DFT results

Hf6C (space group P-31m)
functional: HSE06
formation energy: -0.29 eV per atom

LuTeF (space group Cmcm)
functional: PBEsol+D3
remark: doubtful: it includes the strain energy of another functional's geometry
formation energy: -2.48 eV per atom

Ti3Si (space group Fm-3m)
functional: PBEsol
formation energy: -0.37 eV per atom

Mg3RuAu2 (space group P4/mmm)
functional: LDA
formation energy: -0.35 eV per atom

Hf3NbC3N (space group Amm2)
functional: AM05
remark: doubtful: it includes the strain energy of another functional's geometry
formation energy: -1.21 eV per atom

MgInSnBi (space group P4mm)
functional: SevenNet-l3i5 (machine-learned potential)
formation energy: -0.06 eV per atom

Sr2CaBi2 (space group Cmc21)
functional: HSE06
remark: doubtful: it includes the strain energy of another functional's geometry
formation energy: -1.01 eV per atom

Co4Ni3Ru (space group P2/m)
functional: PBEsol
formation energy: 0.08 eV per atom